Calculations on a sheet of ZrSnS4 (Cm) (2 layers) with TM yield an electron affinity of 6.14 eV.

With SG4, we obtain for the (010) Pb₃SeTe₂ surface (Pmmn) (9.5 Å thick film) an electron affinity of 3.68 eV.

With HSEsol, we obtain for a 2D sheet of MgSnSi₂O₆ (R3) (2-layer) (remark: doubtful) an electron affinity of 0.62 eV.

With r²SCAN, we obtain for the (010) surface plane of copper germanium sulfide (Cu₂GeS₃) (Imm2) (5.5 Å thick film) an electron affinity of 4.78 eV.

With HSE06, we obtain for the (110) surface of BaCaCdPAs (Cmc21) (12.7 Å film) an electron affinity of 1.81 eV.

Calculations on a sheet of GaGeSe (R-3m) (2 layers) with LDA yield an electron affinity of 4.49 eV.

Calculations on the (100) ordered Si₀.₅Sn₀.₅ surface (C2) (8.5 Å slab, dangling bonds saturated with H) with vdW-DF3-opt1 yield an electron affinity of 3.46 eV.

Experiment gives BaO (Fm-3m) an electron affinity of 1 eV. Calculations on the (101̄0) surface plane of barium oxide (BaO) (P6₃/mmc) (3.9 Å thick film) with vdW-DF2 yield an electron affinity of 2.01 eV.

With HSEsol, we obtain for the (100) NaLiSeO₄ surface (I4̄) (10.5 Å thick film) an electron affinity of 2.84 eV.

Calculations on a (110) slab of CsSnS₃ (approximately 7 Å thick) with WC yield an electron affinity of 3.08 eV.

Calculations on the (010) Pb₆S₂SeTe₃ surface (C2/m) (6.6 Å thick film) with HSE06 yield an electron affinity of 4.27 eV.

Calculations on a sheet of MgB2F8 (C2/m) (1 layer) with HSE12s yield an electron affinity of 1.78 eV.

Calculations on the (111) Ba₂OsH₆ surface (Fm3̄m) (4.6 Å thick film) with r²SCAN yield an electron affinity of 0.67 eV.

Calculations on the (110) surface of FeBiO4 (I41md) (9.7 Å film) with PBEsol yield an electron affinity of 5.51 eV.

With PBEsol, we obtain for the (112̄0) CsYSnCl₆ surface (P312) (10.8 Å thick film) an electron affinity of 2.72 eV.

With r²SCAN, we obtain for the (010) Cr₂Ag₂SbS₆ surface (C2/m) (5.4 Å thick film) an electron affinity of 5.02 eV.